| formula | symmetry | functional | remark | net moment [μB per atom] |
|---|---|---|---|---|
| rhombohedral LaHf3As4 | R-3m | r2SCAN+rVV10 | - | 0.00 |
| rhombohedral NiAuSn2Bi4 | R-3m | r2SCAN+rVV10 | - | 0.00 |
| cubic Hf3ReOs3Ir9 | Fm-3m | r2SCAN meta-GGA | - | 0.00 |
| SiSeF8 | P-421m | r2SCAN+rVV10 | - | 0.00 |
| orthorhombic CdCoFe2V2O10 | Pmn21 | r2SCAN meta-GGA | the magnetic order is undecided | 0.00 |
| MgCoCuZn2As3 | P-3m1 | r2SCAN+rVV10 | - | 0.00 |
| monoclinic CuCoScF7 | P21/c | r2SCAN+U | the magnetic order is undecided | 0.20 |
| Ba3HfO5 | C2 | r2SCAN meta-GGA | - | 0.00 |
| β-vanadium pentoxide | - | r2SCAN+U+rVV10 | - | 0.00 |
| Pd10In7 | P-31m | r2SCAN meta-GGA | - | 0.00 |
| orthorhombic MoCrC | Pna21 | r2SCAN meta-GGA | - | 0.00 |
| orthorhombic Cu2NiO3 | Cmmm | r2SCAN+U | - | 0.00 |